Computed values

(010)-oriented KCuZrS3 surface (#63) | r²SCAN+rVV10 | surface energy: 0.45 J/m²
(011)-oriented Ag2CuAsO4 surface (#1) | r2SCAN meta-GGA | surface energy: 0.49 J/m²
(100)-oriented Pd5Al2Si surface (#55) | DFT-LDA | surface energy: 1.60 J/m²
(021)-oriented Cu2ZnGeTeS3 surface (#8) | r²SCAN+rVV10 (remark: may be polar) | surface energy: 0.60 J/m²